{"compound": "clean Ir(111) surface", "system": "Br atom (bonded to Si, and to Ir of the surface; one of 3 alike) of intact adsorbed SiBr4, adsorbed at an areal density of 0.98/nm²", "method": "r²SCAN ΔSCF on r²SCAN+rVV10 geometries", "remark": "not checked against measurements; at best metastable, as a reacted form is lower", "ΔBE(Br 3d5/2) vs. Br bonded to Si in SiBr₄(g) (adsorbate-free surface work function Φ added) [eV]": -2.27, "Br 3d5/2 BE shift, initial-state part (adsorbate-free surface WF added, reference: Br bonded to Si in gas-phase SiBr₄) [eV]": 0.67, "electronic relaxation part of the work-function-corrected bromine 3d5/2 XPS shift vs. Br attached to Si in SiBr₄ vapour (Φ of the adsorbate-free surface added) [eV]": -2.94}
{"compound": "monoclinic ZrO₂", "system": "substitutional Se impurity at the O site, defect charge +2, O site with CN = 3, host d(O–Zr) = 2.05–2.16 Å", "method": "r2SCAN meta-GGA", "remark": "such values missed their lab check, which had only other elements", "Zr 3d XPS binding energy shift from the pristine host (initial-state approximation, one atom 2.3 Å away from the defect center) [eV]": 0.26, "Zr 3d XPS binding energy shift from the pristine host (initial-state approximation, one atom 2.4 Å away from the defect center) [eV]": 0.36, "Zr 3d XPS binding energy shift from the pristine host (initial-state approximation, one atom 2.6 Å away from the defect center) [eV]": 0.58, "Zr 3d XPS binding energy shift from the pristine host (initial-state approximation, one atom 3.2 Å away from the defect center) [eV]": 0.35, "Zr 3d XPS binding energy shift from the pristine host (initial-state approximation, one atom 3.9 Å away from the defect center) [eV]": 0.52}
{"compound": "clean θ-TaN(0001) slab terminated in Ta", "system": "ordered monolayer of the carboxylic acid C9H18O2 (R-COOH → RCOO* + ½ H2, R = octyl), coverage 4.48 molecules nm⁻², 1 per surface cell", "method": "optB88-vdW on rev-vdW-DF2 geometries", "remark": "not checked against measurements; the uncoated surface has a lower, rebuilt form; a carboxylate has bent over, and binds through its carbon too", "average reaction energy per adsorbate (uncoated surface and gas as reference, negative = favourable) [eV]": -4.02}
{"compound": "non-crystalline In–Ga–Zn oxide with [In]:[Ga]:[Zn] = 1:1:4", "system": "O atom (of a hydroxyl; neighbours Ga at 1.92 Å (which has 5 O), Zn at 2.00 Å (4 O), In at 2.35 Å (6 O); H at 1.008 Å; 1.01 Å from the defect) at interstitial H (charge +1; as a hydroxyl; nearest metals Zn at 2.4 Å, Ga at 2.4 Å, Zn at 2.6 Å, In at 2.7 Å and Ga at 2.8 Å)", "method": "LAK ΔSCF on r²SCAN geometries", "remark": "a learned potential made the glass; includes a lasting rearrangement of the glass; without the cell's charged background, about 0.2 eV higher per unit of positive charge", "O 1s core-level shift (CLS) from the mean O binding energy in the pristine film [eV]": 2.27}
{"compound": "Si₃Ge (space group P-4m2) in which O replaces 6.25% of the Ge atoms (7.5×10²⁰ cm⁻³)", "system": "ordered alloy, periodic array of neutral dopants, at the undoped r2SCAN lattice, site symmetry mm2, no spin-orbit coupling", "method": "LAK on r²SCAN geometries", "remark": "not checked against measurements", "doping-induced shift of the lowest sublevel of the split valence band edge [eV]": -0.173, "spectral weight w of the lowest-lying state split from the VB edge [%]": 74, "ΔE on doping of the 2nd-lowest split VBM level [eV]": 0.776, "Bloch spectral weight of the second level of the split VBM in order of increasing energy [%]": 17}
{"compound": "an N vacancy with added 2 H near the interface of Si3N4 on the polar faces of GaN", "system": "1.5 Å into the amorphous Si3N4 from interface 1, the Ga face, (0001), of GaN against Si3N4", "method": "r2SCAN meta-GGA", "remark": "one site in one model; the defect moves or rebonds away from this site; the passivant doesn't stay bonded at the defect; not checked against measurements", "binding energy (positive if bound) relative to 2 separate atoms of interstitial H 1.8 Å into the amorphous Si3N4 (Fermi level at the VBM of GaN) [eV]": -3.46}
{"compound": "amorphous In-Ga oxide (In:Ga = 1:5)", "system": "O atom (bonded to 3 Ga; 2.88 Å from the defect) at interstitial H (charge -1; as H on metal; nearest metals Ga at 1.7 Å, In at 1.8 Å, Ga at 2.3 Å, In at 2.8 Å and Ga at 3.6 Å)", "method": "r2SCAN meta-GGA", "remark": "not checked against measurements; a learned potential made the glass; usually not the lowest form at this charge; without the cell's charged background, about 0.2 eV higher per unit of positive charge; with the core hole its sign may differ", "initial-state O 1s core-level shift (CLS) from the mean O binding energy in the defect-free film [eV]": 0.33, "defect-induced initial-state shift in the O 1s binding energy of the same atom [eV]": 0.06}
{"compound": "surface site with coordination number 5 on α-AlF₃(011̄2)", "system": "reaction Al* + 3 F* + 3 Hdmae(g) → Al vacancy + Al(dmae)3(g) + 3 HF(g) (dmae = 2-dimethylaminoethoxide) at a top Al atom (originally bonded to 5 F), 1.92 nm² surface cell", "method": "HSE06-D3(BJ)//r²SCAN+rVV10", "remark": "r2SCAN+rVV10 missed its lab check on which materials etch", "overall reaction energy, normalized per atom removed [eV]": 5.03}
{"compound": "the gas-phase ligand exchange Ta(CH3)2I3 + Al(CH3)3 → Ta(CH3)3I2 + Al(CH3)2I", "method": "ωB97X-D3(BJ)", "ΔS_rxn at 298 K and 1 bar [J/(mol K)]": 6.6, "ZPE correction to ΔH_rxn [kJ mol⁻¹]": 0.4}
{"compound": "non-crystalline In–Ga–Zn oxide with [In]:[Ga]:[Zn] = 5:1:3", "system": "In atom (bonded to 5 O and 1 H; to 6 O without the defect; 1.96 Å from the defect) at an O vacancy holding one H (charge -1; as H on metal; the missing O was bonded to 1 In, 1 Ga and 1 Zn; nearest metals Zn at 1.5 Å, In at 2.1 Å, Ga at 2.5 Å, Zn at 3.3 Å and Zn at 3.4 Å)", "method": "r2SCAN meta-GGA", "remark": "such values missed their lab check, which had only other elements; a learned potential made the glass; it may ionize in a larger cell; metals trap two of the electrons, and in HSE06 such forms are almost never as stable as charge +1", "¹¹⁵In NMR quadrupolar coupling parameter C_Q [MHz]": -116, "EFG tensor asymmetry": 0.43}
{"compound": "hexagonal NbSi₂", "space_group": "P6₂22, hexagonal", "system": "Fe diffusion via vacancies, occupying the Nb lattice site, associated with a missing Nb atom", "method": "PBEsol on r²SCAN geometries", "magnetic moment of Fe in the lowest-energy state [Bohr magnetons]": 0}
{"compound": "the reactant complex of the gas-phase protolysis Ti(N(CH3)2)3Cp + CH3OH → Ti(N(CH3)2)3(CH3O) + CpH", "system": "singlet", "method": "r²SCAN-D4//ωB97X-D3(BJ)", "remark": "not checked against measurements", "H − H(separated reactants) at 298 K [kJ mol⁻¹]": -28.9}